Compound & Functional & Result \\
\hline
Cd/InAlAs2 (110) & DFT-r2SCAN & specific interfacial energy 0.464 J/m^2 \\
Cu host with N solute at T = 900 K & DFT-r2SCAN & free energy of grain boundary segregation -0.569 eV; lowest site segregation energy ΔE_seg -0.872 eV; volume increase per atom of solute in solid solution 9.88 Å^3 \\